First-principles data

RPBE run on Rh in #225, under uniaxial strain perpendicular to (110), in-plane lattice parameters fixed (remark: not checked against measurements; in r2SCAN an instability sets in before the peak) finished: ideal strength under uniaxial strain (first maximum of the true stress) = 30.5 GPa, engineering tensile strain at peak stress = 45 %